Simulation summary

Task: estimate the result of a collision-limit estimate on r2SCAN-D4//PBE0-D3(BJ) for the gas-phase reaction [RhCl(PF3)2]2 → 2 RhCl(PF3)2 (remark: not checked against measurements).
Answer: upper bound on log10(k∞/s⁻¹) at 200 °C -5.3, upper bound on log10(k∞/s⁻¹) at 300 °C -0.7 and upper bound on log10(k∞/s⁻¹) at 400 °C 2.5

Q: What does a collision-limit estimate on PBE0-D3(BJ) give for the gas-phase reaction In(CF3)3 → In(CF3)2 + CF3 (remark: not checked against measurements)?
A: The upper bound on log10(k∞/s⁻¹) at 200 °C is -5.0, the upper bound on log10(k∞/s⁻¹) at 300 °C is -0.7 and the upper bound on log10(k∞/s⁻¹) at 400 °C is 2.3.

Task: estimate the result of a collision-limit estimate on PBE0-D3(BJ) for the gas-phase reaction WCl5(NMe2) → WCl5 + NMe2 (remark: not checked against measurements; spin-orbit coupling is treated only roughly).
Answer: upper bound on log10(k∞/s⁻¹) at 200 °C -2.1 and upper bound on log10(k∞/s⁻¹) at 300 °C 1.6

Q: What does a collision-limit estimate on PBE0-D3(BJ) give for the gas-phase reaction MgCp(CF3) → MgCp + CF3 (remark: not checked against measurements)?
A: The upper bound on log10(k∞/s⁻¹) at 200 °C is -11.3, the upper bound on log10(k∞/s⁻¹) at 300 °C is -6.1 and the upper bound on log10(k∞/s⁻¹) at 400 °C is -2.5.

Task: estimate the result of a collision-limit estimate on CCSD(T)//PBE0-D3(BJ) for the gas-phase reaction AlMe2(Me-amd) → AlMe2 + Me-amd (Me-amd: N,N'-dimethylacetamidinato) (remark: not checked against measurements; the program warned about an electronic state).
Answer: upper bound on log10(k∞/s⁻¹) at 200 °C -35.3, upper bound on log10(k∞/s⁻¹) at 300 °C -25.6 and upper bound on log10(k∞/s⁻¹) at 400 °C -18.8

Task: estimate the result of a collision-limit estimate on ωB97M-V//PBE0-D3(BJ) for the gas-phase reaction In(NMe2)(OiPr)2 → In(OiPr)2 + NMe2 (remark: not checked against measurements).
Answer: upper bound on log10(k∞/s⁻¹) at 300 °C -1.1 and upper bound on log10(k∞/s⁻¹) at 400 °C 2.0

Q: What does a collision-limit estimate on r2SCAN-D4//PBE0-D3(BJ) give for the gas-phase reaction Hf(NHtBu)(OMe)3 → Hf(OMe)3 + NHtBu (remark: not checked against measurements)?
A: The upper bound on log10(k∞/s⁻¹) at 200 °C is -21.9, the upper bound on log10(k∞/s⁻¹) at 300 °C is -14.4 and the upper bound on log10(k∞/s⁻¹) at 400 °C is -9.2.

Q: What does a collision-limit estimate on ωB97M(2)//PBE0-D3(BJ) give for the gas-phase reaction TiBr(OMe)3 → Ti(OMe)3 + Br (remark: not checked against measurements)?
A: The upper bound on log10(k∞/s⁻¹) at 200 °C is -21.9, the upper bound on log10(k∞/s⁻¹) at 300 °C is -15.0 and the upper bound on log10(k∞/s⁻¹) at 400 °C is -10.2.

Task: estimate the result of a collision-limit estimate on ωB97M(2)//PBE0-D3(BJ) for the gas-phase reaction [Zr(vinyl)4]2 → 2 Zr(vinyl)4 (remark: not checked against measurements).
Answer: upper bound on log10(k∞/s⁻¹) at 200 °C 11.5 and upper bound on log10(k∞/s⁻¹) at 300 °C 13.1

Q: What does a collision-limit estimate on r2SCAN-D4//PBE0-D3(BJ) give for the gas-phase reaction Ag(iPr-amd) → Ag + iPr-amd (iPr-amd: N,N'-diisopropylacetamidinato) (remark: not checked against measurements)?
A: The upper bound on log10(k∞/s⁻¹) at 300 °C is 0.1 and the upper bound on log10(k∞/s⁻¹) at 400 °C is 2.7.

Q: What does a collision-limit estimate on PBE0-D3(BJ) give for the gas-phase reaction Cu(iPr-amd) → Cu + iPr-amd (iPr-amd: N,N'-diisopropylacetamidinato) (remark: not checked against measurements)?
A: The upper bound on log10(k∞/s⁻¹) at 400 °C is -2.1.

Task: estimate the result of a collision-limit estimate on ωB97M(2)//PBE0-D3(BJ) for the gas-phase reaction Pd(PF3)3 → Pd(PF3)2 + PF3 (remark: not checked against measurements).
Answer: upper bound on log10(k∞/s⁻¹) at 200 °C 7.5, upper bound on log10(k∞/s⁻¹) at 300 °C 9.5 and upper bound on log10(k∞/s⁻¹) at 400 °C 10.9

Task: estimate the result of a collision-limit estimate on PBE0-D3(BJ) for the gas-phase reaction TaCl5(NH3) → TaCl5 + NH3 (remark: not checked against measurements).
Answer: upper bound on log10(k∞/s⁻¹) at 200 °C 4.8, upper bound on log10(k∞/s⁻¹) at 300 °C 7.0 and upper bound on log10(k∞/s⁻¹) at 400 °C 8.4

Task: estimate the result of a collision-limit estimate on ωB97M-V//PBE0-D3(BJ) for the gas-phase reaction WOF4(PH3) → WOF4 + PH3 (remark: not checked against measurements; at the collision or kT/h limit).
Answer: upper bound on log10(k∞/s⁻¹) at 400 °C 13.1

Task: estimate the result of a collision-limit estimate on CCSD(T)//PBE0-D3(BJ) for the gas-phase reaction Sr(Me-amd)2 → Sr(Me-amd) + Me-amd (Me-amd: N,N'-dimethylacetamidinato) (remark: not checked against measurements; the program warned about an electronic state).
Answer: upper bound on log10(k∞/s⁻¹) at 200 °C -23.8, upper bound on log10(k∞/s⁻¹) at 300 °C -16.0 and upper bound on log10(k∞/s⁻¹) at 400 °C -10.6

Q: What does a collision-limit estimate on CCSD(T)//PBE0-D3(BJ) give for the gas-phase reaction TiCpF3 → TiCpF2 + F (remark: not checked against measurements)?
A: The upper bound on log10(k∞/s⁻¹) at 200 °C is -39.6, the upper bound on log10(k∞/s⁻¹) at 300 °C is -29.6 and the upper bound on log10(k∞/s⁻¹) at 400 °C is -22.7.

Task: estimate the result of a collision-limit estimate on r2SCAN-D4//PBE0-D3(BJ) for the gas-phase reaction Pt(PF3)4 → Pt(PF3)3 + PF3 (remark: not checked against measurements).
Answer: upper bound on log10(k∞/s⁻¹) at 200 °C 6.4, upper bound on log10(k∞/s⁻¹) at 300 °C 8.9 and upper bound on log10(k∞/s⁻¹) at 400 °C 10.6

Task: estimate the result of a collision-limit estimate on ωB97M(2)//PBE0-D3(BJ) for the gas-phase reaction AuMe3(CNMe) → AuMe3 + CNMe (CNMe: methyl isocyanide) (remark: not checked against measurements).
Answer: upper bound on log10(k∞/s⁻¹) at 200 °C 2.3, upper bound on log10(k∞/s⁻¹) at 300 °C 5.0 and upper bound on log10(k∞/s⁻¹) at 400 °C 7.0